Calculated properties

compound  method  remark  result
tetragonal Ga₂AsP (100) [zincblende (110)]/monoclinic ScAl₃N₄ (010) [wurtzite (11-20)]  r²SCAN+rVV10  -  work of separation 1.28 J m⁻²; minimum atom–atom distance between film and substrate 1.78 Å; dipole-induced potential shift at the interface 1.39 eV
Al0.8125Ga0.1875N/In0.1875Al0.8125N on GaN(0001)  HSE06 + SOC  -  band offset CBM(In₀.₁₈₇₅Al₀.₈₁₂₅N) − CBM(Al₀.₈₁₂₅Ga₀.₁₈₇₅N) -0.736 eV; calculated band gap E_g of Al₀.₈₁₂₅Ga₀.₁₈₇₅N 4.669 eV; calculated band gap E_g of In₀.₁₈₇₅Al₀.₈₁₂₅N 3.668 eV
Mo₈P₅/InAlAs₂ (001) contact  r²SCAN with HSE06 band edges  this method failed its lab check  barrier height Φ_Bn 0.55 eV; barrier height Φ_Bp 0.81 eV
tetragonal ZnSnP₂ (101) on top of tetragonal MgSiAs₂ (101), coincidence cell 2  r²SCAN+rVV10 with HSE06 band edges  not checked against measurements  band offset VBM(ZnSnP₂) − VBM(MgSiAs₂) 0.17 eV; band offset CBM(ZnSnP₂) − CBM(MgSiAs₂) 0.13 eV
Nb₄N₅/O-terminated diamond (100) contact  r²SCAN with HSE06 band edges  this method failed its lab check  barrier height Φ_Bn 4.16 eV; barrier height Φ_Bp 1.14 eV
trigonal BaZnO₂ (101̄0)/rhombohedral YOF (0001)  r²SCAN+rVV10  -  work of separation 0.82 J m⁻²; minimum atom–atom distance between film and substrate 2.00 Å; dipole-induced potential shift at the interface -0.47 eV
orthorhombic Sb₂S₃ (100) on top of tetragonal MgF₂ (100)  r²SCAN+rVV10 with HSE06 band edges  -  band offset VBM(Sb₂S₃) − VBM(MgF₂) 5.14 eV; band offset CBM(Sb₂S₃) − CBM(MgF₂) -2.71 eV
Ga₃Pt/Al₂O₃  r²SCAN with HSE06 band edges  a learned potential made the glass; doubtful  barrier height Φ_Bp 4.473 eV
crystalline Ta₃AlC₄/Al₂O₃, with 4.5 O/nm² at the interface  r²SCAN with HSE06 band edges  a learned potential made the glass; doubtful  barrier height Φ_Bp 4.338 eV
Fd-3m LaMg2(110) on P21/c La2SiO5(10-1)  r²SCAN+rVV10 with HSE06 band edges  this method failed a lab check: a barrier's change between two metals on one substrate  barrier height Φ_Bn 1.44 eV; barrier height Φ_Bp 4.81 eV
P4/mbm V3B2(201) on Pnma YScO3(001)  r²SCAN+rVV10  this method failed a lab check: work of separation  work of separation 2.68 J m⁻²
cubic ScAs (100)/tetragonal TaO₂ (110)  r²SCAN+rVV10  -  minimum atom–atom distance between film and substrate 2.13 Å; contact potential difference (CPD) 0.79 eV